compound, symmetry, system, method, remark, P 2p XPS chemical shift relative to the defect-free host [eV]
zinc blende GaP, -, "Vac_P defect, charge +3, atom: P with 4 Ga at 2.29 to 2.41 Å, 3.9 Å from the defect", HSE06 ΔSCF on r2SCAN geometries, "such values missed their lab check, which had only other elements; one k-point can split like atoms by about 0.3 eV", 0.97
zinc-blende InP, F-43m, "Si on In's site next to a vacancy of P, charge 0, atom: P with 1 Si at 2.34 Å and 3 In at 2.57 to 2.59 Å, 2.3 Å from the defect", HSE06 ΔSCF on r2SCAN geometries, "such values missed their lab check, which had only other elements; one k-point can split like atoms by about 0.3 eV", 0.16